Computed values

Formula & Symmetry & Case & Theory & Remark & Density of states within about 0.2 eV of the Fermi level [states/eV per atom] \\
\hline
(0 1 0)-oriented Sn2Au3Pd4 surface & C2/m & 8.3 Å film & WC & doubtful & 0.377 \\